Calculated properties

| compound | case | theory | remark | lowest temperature of the ALD window (scanned from 50 to 400 °C) [°C] |
|---|---|---|---|---|
| thermal Ni(CH2CHCH2)2–SiH4 ALD of NiSi onto a NiSi(010) slab terminated by both Ni and Si (axes b < a < c) | doses: 10 Pa for 2 s then 100 Pa for 10 s, with 5 s purges | a mean-field microkinetic model on RPBE//rev-vdW-DF2 (worse than guessing on published processes) | this model missed its lab check; growth from the precursor alone may be false; the precursor already loosens a ligand as it lands; the model has no sink for the precursor's carbon, so any that stays limits growth; saturation is unsure, as dense layers rebuild the surface | 75 |
| Ir(acac)3/H2 thermal ALD process for Ir on Ir(211) | doses: 10 Pa for 2 s then 100 Pa for 10 s, with 5 s purges, acac: acetylacetonate | a mean-field microkinetic model on optB88-vdW//rev-vdW-DF2 (worse than guessing on published processes) | this model missed its lab check; every site acts as a step edge in the model; the model has no sink for the precursor's carbon, so any that stays limits growth | 225 |
| Ni deposition on an Ni(111) substrate by thermal ALD with sequential exposures to NiCl2 and then SiH4 | doses: 10 Pa for 2 s then 100 Pa for 10 s, with 5 s purges | a mean-field microkinetic model on rev-vdW-DF2 (worse than guessing on published processes) | this model missed its lab check; growth may be false or begin too cold, as the functionals may put it too far downhill; some by-products' volatility is assumed; rests on which adsorbates are assumed to crowd each other; the precursor would condense; the film may be impure; near this end, growth may be false, as a reactant would probably just condense | 175 |